Computed values

TaWMo2(100) slab (Immm, No. 71), 11.1 Å film by r2SCAN+SOC → density of states N(E) averaged over approximately E_F ± 0.2 eV 0.738 states/eV per atom
AgAl3(100) slab (P4/nmm, No. 129), 8.6 Å film by LDA → density of states N(E) averaged over approximately E_F ± 0.2 eV 0.392 states/eV per atom
Ca3Ga4Al2 (C2/m) by HSE06 → density of states N(E) averaged over approximately E_F ± 0.2 eV 0.291 states/eV per atom
La3Rh2PtSn3 (P-62m, No. 189) by vdW-DF2 → density of states N(E) averaged over approximately E_F ± 0.2 eV 0.624 states/eV per atom
Sc2Au2Zn3, (100) film, about 9 Å thick (on the ordered crystal's own axes), with Ag for the outermost Au by r²SCAN → density of states N(E) averaged over approximately E_F ± 0.2 eV 0.783 states/eV per atom
NiTeS (P3m1, No. 156) by rVV10 → density of states N(E) averaged over approximately E_F ± 0.2 eV 0.474 states/eV per atom, mean Fermi velocity ⟨v_F⟩ 4.733 10⁵ m/s
Ag5Cu3 (I4mm), (100) surface, 7.9 Å film by WC (remark: doubtful) → density of states N(E) averaged over approximately E_F ± 0.2 eV 0.355 states/eV per atom
Hf3Si2(101) slab (P4/mbm, No. 127), 4.8 Å film by rev-vdW-DF2 → density of states N(E) averaged over approximately E_F ± 0.2 eV 0.888 states/eV per atom
Ti4Mo (I4/m) by PBEsol → density of states N(E) averaged over approximately E_F ± 0.2 eV 1.555 states/eV per atom
Sc3RuPt2, (10-10) film, about 12 Å thick ({211} on the underlying cubic axes), with Ir for the outermost Pt by HSE06 (remark: doubtful) → density of states N(E) averaged over approximately E_F ± 0.2 eV 0.428 states/eV per atom
MnAl6Si2(10-10) slab (P-62m, No. 189), 17.7 Å film by HSE12s → density of states N(E) averaged over approximately E_F ± 0.2 eV 0.242 states/eV per atom
PdAuAgIn(100) slab (I-4m2, No. 119), 8.3 Å film by r2SCAN+SOC → density of states N(E) averaged over approximately E_F ± 0.2 eV 0.369 states/eV per atom
Nb2MoSe6 (C2/m, No. 12) by rVV10 (remark: doubtful: the k-mesh, or the interpolation on it, may be too coarse) → density of states N(E) averaged over approximately E_F ± 0.2 eV 0.344 states/eV per atom
PtAl2, (311) film, about 7 Å thick, with In for the outermost Al by HISS → density of states N(E) averaged over approximately E_F ± 0.2 eV 0.420 states/eV per atom
Mg6InBi5 (P-1), (010) surface, 19.6 Å film by HSE06 → density of states N(E) averaged over approximately E_F ± 0.2 eV 0.201 states/eV per atom
CrAl, (110) film, about 11 Å thick, with In for the outermost Al by LDA (remark: doubtful) → density of states N(E) averaged over approximately E_F ± 0.2 eV 0.825 states/eV per atom, near-E_F spin polarization 1.24 %, maximum local spin moment 2.236 Bohr magnetons
FeCo4Ni2 (R3m), (11-20) surface, 4.9 Å film by r²SCAN → density of states N(E) averaged over approximately E_F ± 0.2 eV 0.805 states/eV per atom, near-E_F spin polarization -61.63 %, maximum local spin moment 3.267 Bohr magnetons
MgLaPd2Ge2, (10-10) film, about 8 Å thick (on the ordered crystal's own axes), with Pt for the outermost Pd by LDA → density of states N(E) averaged over approximately E_F ± 0.2 eV 0.383 states/eV per atom
SrPdNiZn (R3m, No. 160) by r²SCAN → density of states N(E) averaged over approximately E_F ± 0.2 eV 0.434 states/eV per atom, mean Fermi velocity ⟨v_F⟩ 5.853 10⁵ m/s
Ta3WRu2 (P4/mmm, No. 123) by WC → density of states N(E) averaged over approximately E_F ± 0.2 eV 0.708 states/eV per atom
Sr4IrPd(001) slab (C2/c, No. 15), 12.8 Å film by HSE06 → density of states N(E) averaged over approximately E_F ± 0.2 eV 0.455 states/eV per atom
Pd2Ni2AgIn5(11-20) slab (P3m1, No. 156), 4.4 Å film by HSE06 → density of states N(E) averaged over approximately E_F ± 0.2 eV 0.440 states/eV per atom
Ca3Ni2Ga3 (C2/m, No. 12) by PBEsol → density of states N(E) averaged over approximately E_F ± 0.2 eV 0.499 states/eV per atom
Zr5Mo (P4/mmm), (101) surface, 12.7 Å film by PBEsol (remark: doubtful: the cells may differ in a second way, such as a distortion that only some of them made, so their differences needn't come from the stated change) → density of states N(E) averaged over approximately E_F ± 0.2 eV 1.277 states/eV per atom
MgLaPd4In2(11-20) slab (R-3m, No. 166), 6.8 Å film by PBEsol (remark: doubtful) → density of states N(E) averaged over approximately E_F ± 0.2 eV 0.570 states/eV per atom
La3Pt3Ge (P-1), (010) surface, 10.9 Å film by r2SCAN+SOC → density of states N(E) averaged over approximately E_F ± 0.2 eV 0.727 states/eV per atom
BaCu2In(11-20) slab (R-3m, No. 166), 6.7 Å film by HSE06 → density of states N(E) averaged over approximately E_F ± 0.2 eV 0.658 states/eV per atom
CrRh4 (I4/m, No. 87) by r²SCAN → density of states N(E) averaged over approximately E_F ± 0.2 eV 0.897 states/eV per atom, near-E_F spin polarization 26.80 %, maximum local spin moment 2.736 Bohr magnetons
TaW3, (010) film, about 9 Å thick ({110} on the underlying cubic axes), with Nb for the outermost Ta by HSE06 → density of states N(E) averaged over approximately E_F ± 0.2 eV 0.509 states/eV per atom
PtZn3, (100) film, about 8 Å thick by HSE06 (remark: doubtful) → density of states N(E) averaged over approximately E_F ± 0.2 eV 0.195 states/eV per atom
HfSi2 (P6222), (0001) surface, 11.3 Å film by r2SCAN+D3(BJ)-ATM (remark: doubtful) → density of states N(E) averaged over approximately E_F ± 0.2 eV 0.362 states/eV per atom
B19 MoRh(100) slab (Pmma, No. 51), 13.1 Å film by PBEsol → density of states N(E) averaged over approximately E_F ± 0.2 eV 0.817 states/eV per atom